| formula | case | theory | remark | result |
|---|---|---|---|---|
| upward diffusion of subsurface boron at the Al/Ru-terminated (110) facet of RuAl | B_sub → B_ads at 1.3 atoms nm⁻², minimum-energy sites, subsurface site taken within the first 2.15 Å | BEEF-vdW on rescaled rev-vdW-DF2 geometries | not checked against measurements | overall energy barrier without zero-point correction 0.29 eV |
| 5-coordinate surface site on α-AlF3(01-12) | ligand transfer F* + SiCl4 → Cl* + SiFCl3, which hands Cl to a top Al atom (originally bonded to 5 F; already with 1 Cl in place of as many F), 1.92 nm² surface cell | rev-vdW-DF2//r2SCAN+rVV10 | r2SCAN+rVV10 missed its lab check on barriers; a more strongly bound state lies off this path; other bonds change too; the barrier may be largely the molecule's release from another site; the ligand ends on another atom | overall energy barrier, desorption included (largest energy rise from any state to any later state) 0.62 eV |